[WC] CuAu-type NiPt (remark: doubtful: it includes the strain energy of another functional's geometry): formation energy from the elements = -0.08 eV/atom [measured: Pt0.5Ni0.5 (alloy, Fm-3m): formation enthalpy = -0.09601 eV/atom (298 K, solid solution, from solid Pt and Ni)]
[MACE-MPA-0 (machine-learned potential)] NiPd₃ in C2/c: formation energy from the elements = 0.03 eV/atom
[MACE-MPA-0 (machine-learned potential)] C₂CrMo₃N₂ in P3̄m1: formation energy from the elements = -0.15 eV/atom
[PBEsol] InO₈V₂Y in I4̄: formation energy from the elements = -2.58 eV/atom
[PET-OMat-S (machine-learned potential)] C₂CrTi in R3̄m: formation energy from the elements = -0.37 eV/atom
[MACE-MPA-0 (machine-learned potential)] YInN2 in P4/mmm: formation energy from the elements = -0.71 eV/atom
[r²SCAN] C₆Si₅Sn in P3m1 (remark: doubtful: it includes the strain energy of another functional's geometry): formation energy from the elements = -0.07 eV/atom
[PET-MAD-S 1.6 (machine-learned potential)] ordered GeS₀.₅Se₀.₅ in P2₁/m, sheet, 1 layer (remark: doubtful: it includes the strain energy of another functional's geometry): formation energy from the elements = -0.16 eV/atom
[PBEsol] SnPb3O4, sheet: formation energy from the elements = -1.13 eV/atom
[PBEsol] S₈TaW₃, sheet (remark: doubtful: it includes the strain energy of another functional's geometry): formation energy from the elements = -0.99 eV/atom
[PBEsol] C₂GeSi₂Sn₂Ti in P3m1 (remark: doubtful: it includes the strain energy of another functional's geometry): formation energy from the elements = 0.57 eV/atom
[PBEsol] ZrTe in P-6m2 (remark: doubtful: it includes the strain energy of another functional's geometry): formation energy from the elements = -0.98 eV/atom
[PBE+D3(BJ)] ordered In₀.₅Ga₀.₅Se in P3m1, sheet, 1 layer: formation energy from the elements = -0.43 eV/atom
[LDA] MoWTe4 in C2/m (remark: doubtful: it includes the strain energy of another functional's geometry): formation energy from the elements = -0.15 eV/atom
[rVV10] GeS₂Sb₂Te₂ in R3m: formation energy from the elements = -0.20 eV/atom
[PET-OMat-S (machine-learned potential)] C₅GePbSi₄Sn in Cm: formation energy from the elements = 0.41 eV/atom